We ran hybrid DFT (HSE06) on AcLu3O6 (Cm) and found that its bulk modulus K is 141 GPa.
When orthorhombic PbGa₂S₂Se₂ (Cccm) is calculated with DFT (PBEsol), the bulk modulus K is 40 GPa.